isolated H atom adsorbed on the bare (101) facet of anatase TiO2 / transition-state theory on r²SCAN+rVV10 (remark: this method missed its lab check on barriers) / hopping rate per path in the second easiest direction at 25 °C 3.7e-08 s⁻¹ / hopping rate per path in the second easiest direction at 100 °C 0.00048 s⁻¹ / hopping rate per path in the second easiest direction at 250 °C 24 s⁻¹ / hopping rate per path in the second easiest direction at 400 °C 9600 s⁻¹
Sn adatom on Cu(110) / transition-state theory on RPBE with r²SCAN+rVV10's prefactor (remark: the same calculation in r2SCAN+rVV10 missed its lab check on barriers) / hopping rate per path in the second easiest direction at 25 °C 1.9e-06 s⁻¹ / hopping rate per path in the second easiest direction at 100 °C 0.0082 s⁻¹ / hopping rate per path in the second easiest direction at 250 °C 110 s⁻¹ / hopping rate per path in the second easiest direction at 400 °C 22000 s⁻¹